Simulation summary

compound & symmetry & system & experiment & functional & result \\
\hline
rhombohedral InSiSe$_{3}$ & #148 & temperature: 300 & - & r²SCAN+rVV10 & c-axis lattice thermal conductivity at 300 K from the Boltzmann transport equation with r2SCAN 1.36 W/m-K \\
rhombohedral HfCdO$_{3}$ & #148 & temperature: 300 & - & r2SCAN & c-axis lattice thermal conductivity at 300 K from the Boltzmann transport equation with r2SCAN 5.81 W/m-K \\
In6S7 & P21/m & temperature: 300 & - & r2SCAN & c-axis lattice thermal conductivity at 300 K from the Boltzmann transport equation with r2SCAN 0.43 W/m-K \\
cubic CdSe & #216 & temperature: 300 & CdSe (hexagonal, P63mc): thermal conductivity 6.9 W/(m K) (single crystal, along c, undoped) & r²SCAN+rVV10 & c-axis lattice thermal conductivity at 300 K from the Boltzmann transport equation with r2SCAN 7.10 W/m-K \\
AgMg2AlS4 & Pmn21 & temperature: 300 & - & r²SCAN+rVV10 & c-axis lattice thermal conductivity at 300 K from the Boltzmann transport equation with r2SCAN 2.81 W/m-K; gain in phonon thermal conductivity at 300 K on removing isotope scattering (r2SCAN with a dispersion correction) 1.0 % \\
orthorhombic GaZn$_{2}$O$_{2}$N & #36 & temperature: 300 & - & r2SCAN & c-axis lattice thermal conductivity at 300 K from the Boltzmann transport equation with r2SCAN 40.60 W/m-K \\
cubic YLa$_{3}$O$_{6}$ & #206 & temperature: 300 & - & r2SCAN & c-axis lattice thermal conductivity at 300 K from the Boltzmann transport equation with r2SCAN 6.44 W/m-K \\
tetragonal ordered AgIn$_{0.5}$Al$_{0.5}$Se$_{2}$ & #82 & temperature: 300 & - & r2SCAN & c-axis lattice thermal conductivity at 300 K from the Boltzmann transport equation with r2SCAN 0.59 W/m-K \\
Al6C3N2 & R-3m & temperature: 300 & - & r2SCAN & c-axis lattice thermal conductivity at 300 K from the Boltzmann transport equation with r2SCAN 22.20 W/m-K; increase in κ$_{L}$ from natural abundance to isotopically pure at 300 K in r2SCAN 0.12 % \\
chalcopyrite MgSiAs$_{2}$ & - & - & - & r2SCAN & c-axis lattice thermal conductivity at 300 K from the Boltzmann transport equation with r2SCAN 21.35 W/m-K \\
orthorhombic ordered Ga$_{0.25}$Al$_{0.75}$N & #31 & temperature: 300 & - & r2SCAN & c-axis lattice thermal conductivity at 300 K from the Boltzmann transport equation with r2SCAN 127.17 W/m-K \\
CuPt-ordered Ga$_{0.5}$Al$_{0.5}$As & - & - & Ga0.5Al0.5As (alloy, F-43m): thermal conductivity 11 W/(m K) (alloy) & r2SCAN & c-axis lattice thermal conductivity at 300 K from the Boltzmann transport equation with r2SCAN 39.22 W/m-K \\